Q: What does DFT (r2SCAN) give for monoclinic Ta<sub>5</sub>Pb<sub>11</sub>O<sub>26</sub> (space group C2/m, No. 12)?
A: The net magnetic moment μ is 0.0 μ_B/atom.

Task: estimate the DFT (r2SCAN) result for tetragonal ordered ScSe<sub>0.8</sub>S<sub>0.2</sub> (space group I4/m, No. 87).
Answer: net magnetic moment μ 0.0 μ_B/atom

Q: What does DFT (r2SCAN) give for monoclinic BiBaSb (space group P2<sub>1</sub>/m, No. 11)?
A: The net magnetic moment μ is 0.0 μ_B/atom.

Q: What does HSEsol give for CaPb3Se4 (space group Cmmm)?
A: The net magnetic moment μ is 0.0 μ_B/atom.

Q: What does r2SCAN+rVV10 give for tetragonal TiLaTlO<sub>4</sub> (space group P4/nmm, No. 129)?
A: The net magnetic moment μ is 0.0 μ_B/atom.

Task: estimate the DFT (r2SCAN) result for cubic CrMo<sub>3</sub> (space group Fm-3m, No. 225).
Answer: net magnetic moment μ 0.1 μ_B/atom

Q: What does DFT (r2SCAN) give for cubic TiNi<sub>2</sub>Si (space group Fm-3m, No. 225)?
A: The net magnetic moment μ is 0.0 μ_B/atom.

Q: What does DFT (r2SCAN) give for tetragonal TiZr<sub>3</sub>Ba<sub>4</sub>O<sub>12</sub> (space group P4/mmm, No. 123)?
A: The net magnetic moment μ is 0.0 μ_B/atom.

Task: estimate the r2SCAN+U result for RbMgNiF6 (space group Imma).
Answer: net magnetic moment μ 0.0 μ_B/atom

Task: estimate the vdW-DF3-opt2 result for monoclinic Y<sub>4</sub>NCl<sub>5</sub> (space group C2/m, No. 12).
Answer: net magnetic moment μ 0.0 μ_B/atom

Task: estimate the DFT (r2SCAN) result for monoclinic Ga<sub>2</sub>CdSe<sub>3</sub> (space group C2/m, No. 12).
Answer: net magnetic moment μ 0.0 μ_B/atom

Q: What does DFT (r2SCAN) give for monoclinic Sn<sub>4</sub>Co<sub>3</sub> (space group C2/m, No. 12)?
A: The net magnetic moment μ is 0.0 μ_B/atom.

Task: estimate the rev-vdW-DF2 result for orthorhombic PbSe (lead selenide) (space group Cmcm, No. 63).
Answer: net magnetic moment μ 0.0 μ_B/atom

Task: estimate the hybrid DFT (HSE06) result for monoclinic Sc<sub>3</sub>AsTe<sub>3</sub> (space group P2<sub>1</sub>/m, No. 11).
Answer: net magnetic moment μ 0.0 μ_B/atom

Q: What does DFT (r2SCAN) give for orthorhombic PbLa<sub>2</sub>Si<sub>2</sub> (space group Cmmm, No. 65)?
A: The net magnetic moment μ is 0.0 μ_B/atom.

Task: estimate the DFT (r2SCAN) result for Ti3MoC4 (space group R-3m).
Answer: net magnetic moment μ 0.0 μ_B/atom

Q: What does DFT (r2SCAN) give for tetragonal Ga<sub>4</sub>CuPt (space group P4/mmm, No. 123)?
A: The net magnetic moment μ is 0.0 μ_B/atom.

Task: estimate the r2SCAN+rVV10 result for orthorhombic ScCdKTe<sub>3</sub> (space group Cmcm, No. 63).
Answer: net magnetic moment μ 0.0 μ_B/atom

Q: What does DFT (r2SCAN) give for Zr3ON (space group C2/m)?
A: The net magnetic moment μ is 0.0 μ_B/atom.

Q: What does DFT (r2SCAN) give for tetragonal NiHf<sub>4</sub>P (space group P4/mcc, No. 124)?
A: The net magnetic moment μ is 0.0 μ_B/atom.

Q: What does DFT (r2SCAN) give for Ba2SrSeO6 (space group Fm-3m)?
A: The net magnetic moment μ is 0.0 μ_B/atom.

Task: estimate the DFT (r2SCAN) result for monoclinic AlSc<sub>3</sub>C<sub>4</sub> (space group Cm, No. 8).
Answer: net magnetic moment μ 0.0 μ_B/atom

Q: What does DFT (r2SCAN) give for hexagonal Co<sub>6</sub>WTa (space group P-6m2, No. 187) (remark: the magnetic order is undecided)?
A: The net magnetic moment μ is 0.0 μ_B/atom.

Q: What does hybrid DFT (HSE06) give for palmierite-type strontium orthovanadate?
A: The net magnetic moment μ is 0.0 μ_B/atom.